Task: estimate the r2SCAN + transition-state theory with r2SCAN vibrations result for Al vacancy in Al3Zr (space group I4/mmm) (D023 structure) (remark: this method missed its lab check on diffusion in compounds).
Answer: lg D of the migrating defect in the [001] direction (c axis), D in cm² s⁻¹, 300 °C -11.7

Task: estimate the PBEsol + transition-state theory with r2SCAN vibrations result for the Sc adatom on Sc/Si-terminated CrB-type ScSi(001) (ideal cut) (remark: the same calculation in r2SCAN missed its lab check on pure metals' adatoms; uses lower magnetic states in which it wasn't relaxed).
Answer: log10 of the single-defect diffusivity transverse to [100] in cm² s⁻¹ at 300 °C -18.0, log10 [δ_sD_s (cm³/s)] across [100], 100 °C, stoichiometric compound -54.1, log10 [δ_sD_s (cm³/s)] across [100], 300 °C, stoichiometric compound -38.3 and log10 [δ_sD_s (cm³/s)] across [100], 400 °C, stoichiometric compound -33.9

Task: estimate the PBEsol + transition-state theory with r2SCAN vibrations result for Al vacancy in Ni2Al3 (space group P-3m1) (remark: the same calculation in r2SCAN missed its lab check on diffusion in compounds).
Answer: lg D of the migrating defect in the [001] direction (c axis), D in cm² s⁻¹, 300 °C -10.7

Task: estimate the PBEsol + transition-state theory with r2SCAN vibrations result for the Y vacancy on Y-terminated CrB-type YSi(010) (ideal cut, lowest-energy termination) (remark: the same calculation in r2SCAN missed its lab check on pure metals' adatoms; this ideal face wouldn't be stable in equilibrium).
Answer: decimal logarithm of the defect diffusivity in cm²/s for surface migration along [001] at 300 °C -26.1, log10 of the surface diffusion coefficient for mass transport times layer thickness, δD_s in cm³/s, at 100 °C along [001] for the stoichiometric crystal -57.3, log10 of the surface diffusion coefficient for mass transport times layer thickness, δD_s in cm³/s, at 300 °C along [001] for the stoichiometric crystal -40.5 and log10 of the surface diffusion coefficient for mass transport times layer thickness, δD_s in cm³/s, at 400 °C along [001] for the stoichiometric crystal -35.9

Task: estimate the RPBE + transition-state theory with r2SCAN vibrations result for the Ru adatom on the CsCl-type RuSi(211) surface with mixed Ru/Si termination (bulk-terminated surface) (remark: the same calculation in r2SCAN missed its lab check on pure metals' adatoms; its lowest form is Ru on Si's site plus Si adatom; a lower path may exist; uses lower magnetic states in which it wasn't relaxed; this ideal face wouldn't be stable in equilibrium).
Answer: log10 of the single-defect diffusivity transverse to [01-1] in cm² s⁻¹ at 300 °C -15.2, log10 [δ_sD_s (cm³/s)] across [01-1], 100 °C, stoichiometric compound -56.7, log10 [δ_sD_s (cm³/s)] across [01-1], 300 °C, stoichiometric compound -40.1 and log10 [δ_sD_s (cm³/s)] across [01-1], 400 °C, stoichiometric compound -35.4

Task: estimate the PBEsol + transition-state theory with r2SCAN vibrations result for the Al adatom on Al-terminated θ-CuAl2(110) (top atoms shifted to the lowest form found in the cut's own cell) (remark: the same calculation in r2SCAN missed its lab check on pure metals' adatoms).
Answer: decimal logarithm of the defect diffusivity in cm²/s for surface migration along [1-11] at 300 °C -9.1, log10 of the surface diffusion coefficient for mass transport times layer thickness, δD_s in cm³/s, at 100 °C along [1-11] for the stoichiometric crystal -24.9, log10 of the surface diffusion coefficient for mass transport times layer thickness, δD_s in cm³/s, at 300 °C along [1-11] for the stoichiometric crystal -20.0 and log10 of the surface diffusion coefficient for mass transport times layer thickness, δD_s in cm³/s, at 400 °C along [1-11] for the stoichiometric crystal -18.6

Q: What does PBEsol + transition-state theory with r2SCAN vibrations give for a missing Al atom (v_{Al}) in Al3Ta (tantalum trialuminide) (space group I4/mmm) (D0_22 structure) (remark: the same calculation in r2SCAN missed its lab check on diffusion in compounds)?
A: The log10 D_defect (cm²/s) at 300 °C, in-plane (⊥ c) is -10.4.

Task: estimate the PBEsol + transition-state theory with r2SCAN vibrations result for a missing Si atom (v_{Si}) in Ni2Si (dinickel silicide) (space group Pnma) (remark: the same calculation in r2SCAN missed its lab check on diffusion in compounds; a lower path may exist).
Answer: log10(D_defect,a / cm² s⁻¹) at 300 °C -20.3

Q: What does r2SCAN + transition-state theory with r2SCAN vibrations give for an adatom of aluminum on the C15 Al2Ca(100) surface that ends in a plane of calcium (bulk-truncated surface, most stable termination) (remark: this method missed its lab check on pure metals' adatoms; uses lower magnetic states in which it wasn't relaxed; this ideal face wouldn't be stable in equilibrium)?
A: The log10 of the defect diffusion coefficient in cm²/s at 300 °C along the faster of two orthogonal surface directions is -8.5, the base-10 logarithm of the surface mass diffusivity δD in cm³/s for the stoichiometric crystal at 100 °C, along the faster of two orthogonal in-plane directions is -24.4, the base-10 logarithm of the surface mass diffusivity δD in cm³/s for the stoichiometric crystal at 300 °C, along the faster of two orthogonal in-plane directions is -19.3 and the base-10 logarithm of the surface mass diffusivity δD in cm³/s for the stoichiometric crystal at 400 °C, along the faster of two orthogonal in-plane directions is -17.9.

Task: estimate the RPBE + transition-state theory with r2SCAN vibrations result for Ti_Si–V_Si defect complex in TiSi (titanium monosilicide) (space group Pnma) (remark: the same calculation in r2SCAN missed its lab check on diffusion in compounds; a lower path may exist; uses lower magnetic states in which it wasn't relaxed).
Answer: lg D of the migrating defect in the [001] direction (c axis), D in cm² s⁻¹, 300 °C -25.2

Task: estimate the RPBE + transition-state theory with r2SCAN vibrations result for an extra Al atom adsorbed on the terminating Al layer of CsCl-type OsAl(100) (bulk-truncated surface, most stable termination) (remark: the same calculation in r2SCAN missed its lab check on pure metals' adatoms; uses lower magnetic states in which it wasn't relaxed).
Answer: log10 D of the defect itself, not weighted by its concentration, in cm²/s at 300 °C -6.8, log10 surface mass diffusivity δD [cm³/s], stoichiometric crystal, 100 °C -31.5, log10 surface mass diffusivity δD [cm³/s], stoichiometric crystal, 300 °C -23.6 and log10 surface mass diffusivity δD [cm³/s], stoichiometric crystal, 400 °C -21.4

Q: What does r2SCAN + transition-state theory with r2SCAN vibrations give for the Cu vacancy on Al/Cu-terminated D513 Cu2Al3(10-10) (bulk-truncated surface, most stable termination) (remark: this method missed its lab check on pure metals' adatoms; its lowest form is Cu vacancy plus Al on Cu's site plus Cu on Al's site; this ideal face wouldn't be stable in equilibrium)?
A: The decimal logarithm of the defect diffusivity in cm²/s for surface migration along [010] at 300 °C is -15.6.

Task: estimate the PBEsol + transition-state theory with r2SCAN vibrations result for Ir_Si–V_Si defect complex in IrSi (iridium monosilicide) (space group Pnma) (remark: the same calculation in r2SCAN missed its lab check on diffusion in compounds; the perfect crystal would probably distort at 0 K; a lower path may exist; the crystal distorts easily, so it may depend on the cell).
Answer: lg D of the migrating defect in the [001] direction (c axis), D in cm² s⁻¹, 300 °C -16.4

Task: estimate the r2SCAN + transition-state theory with r2SCAN vibrations result for Ni_Al–V_Al defect complex in NiAl (nickel monoaluminide) (space group Pm-3m) (remark: this method missed its lab check on diffusion in compounds; its lowest form is Ni vacancy plus 2 × Ni on Al's site).
Answer: lg D of the migrating defect, D in cm² s⁻¹, 300 °C -20.7

Q: What does RPBE + transition-state theory with r2SCAN vibrations give for Al_Ru–V_Ru defect complex in RuAl (ruthenium aluminide) (space group Pm-3m) (remark: the same calculation in r2SCAN missed its lab check on diffusion in compounds; uses lower magnetic states in which it wasn't relaxed)?
A: The lg D of the migrating defect, D in cm² s⁻¹, 300 °C is -22.0.

Q: What does r2SCAN + transition-state theory with r2SCAN vibrations give for a missing Cu atom (v_{Cu}) in Cu3Al (space group Pmmn) (with lattice parameters ordered a < b) (remark: this method missed its lab check on diffusion in compounds)?
A: The lg D of the migrating defect in the [001] direction (c axis), D in cm² s⁻¹, 300 °C is -9.7.

Q: What does PBEsol + transition-state theory with r2SCAN vibrations give for Al vacancy in ScAl (space group Pm-3m) (remark: the same calculation in r2SCAN missed its lab check on diffusion in compounds)?
A: The lg D of the migrating defect, D in cm² s⁻¹, 300 °C is -17.1.

Task: estimate the PBEsol + transition-state theory with r2SCAN vibrations result for Nb_Si–V_Si defect complex in NbSi2 (niobium disilicide) (space group P6222) (remark: the same calculation in r2SCAN missed its lab check on diffusion in compounds; a lower path may exist).
Answer: log10 D_defect (cm²/s) at 300 °C, in-plane (⊥ c) -21.4

Q: What does r2SCAN + transition-state theory with r2SCAN vibrations give for Mo adatom on Mo(321) (bcc) (bulk-terminated surface) (remark: this method missed its lab check)?
A: The decimal logarithm of the defect diffusivity in cm²/s for surface migration along [-111] at 300 °C is -8.1, the log10 of the mass-transfer surface diffusivity δs·Ds in cm^3/s along [-111] at 100 °C is -27.1, the log10 of the mass-transfer surface diffusivity δs·Ds in cm^3/s along [-111] at 300 °C is -21.0 and the log10 of the mass-transfer surface diffusivity δs·Ds in cm^3/s along [-111] at 400 °C is -19.3.

Task: estimate the RPBE + transition-state theory with r2SCAN vibrations result for interstitial Al (Al_{i}) in Ni5Al3 (space group Cmmm) (with lattice parameters ordered a < b) (remark: the same calculation in r2SCAN missed its lab check on diffusion in compounds; its lowest form is Al on Ni's site plus Ni interstitial; a lower path may exist).
Answer: lg D of the migrating defect in the [010] direction (b axis), D in cm² s⁻¹, 300 °C -13.3

Q: What does r2SCAN + transition-state theory with r2SCAN vibrations give for the Y adatom on Al/Y-terminated D019 Al3Y(0001) (bulk-terminated surface) (remark: this method missed its lab check on pure metals' adatoms; may include the magnetism of the slab's underside; uses lower magnetic states in which it wasn't relaxed; this ideal face wouldn't be stable in equilibrium)?
A: The log10 D of the defect itself, not weighted by its concentration, in cm²/s at 300 °C is -18.2, the log10 surface mass diffusivity δD [cm³/s], stoichiometric crystal, 100 °C is -41.1, the log10 surface mass diffusivity δD [cm³/s], stoichiometric crystal, 300 °C is -29.6 and the log10 surface mass diffusivity δD [cm³/s], stoichiometric crystal, 400 °C is -26.5.

Task: estimate the PBEsol + transition-state theory with r2SCAN vibrations result for the Li adatom on Al/Li-terminated L12 Al3Li(110) (top atoms shifted to the lowest form found in the cut's own cell) (remark: the same calculation in r2SCAN missed its lab check on pure metals' adatoms; this form of the face wouldn't be stable in equilibrium).
Answer: log10 of the single-defect diffusivity transverse to [001] in cm² s⁻¹ at 300 °C -5.8

Q: What does RPBE + transition-state theory with r2SCAN vibrations give for interstitial Si in HfSi2 (space group Cmcm) (remark: the same calculation in r2SCAN missed its lab check on diffusion in compounds)?
A: The lg D of the migrating defect in the [001] direction (c axis), D in cm² s⁻¹, 300 °C is -8.0.

Q: What does RPBE + transition-state theory with r2SCAN vibrations give for the Al adatom on Al/Rh-terminated CsCl-type RhAl(110) (ideal cut) (remark: the same calculation in r2SCAN missed its lab check on pure metals' adatoms)?
A: The decimal logarithm of the defect diffusivity in cm²/s for surface migration along [001] at 300 °C is -6.9, the log10 of the surface diffusion coefficient for mass transport times layer thickness, δD_s in cm³/s, at 100 °C along [001] for the stoichiometric crystal is -29.2, the log10 of the surface diffusion coefficient for mass transport times layer thickness, δD_s in cm³/s, at 300 °C along [001] for the stoichiometric crystal is -22.4 and the log10 of the surface diffusion coefficient for mass transport times layer thickness, δD_s in cm³/s, at 400 °C along [001] for the stoichiometric crystal is -20.5.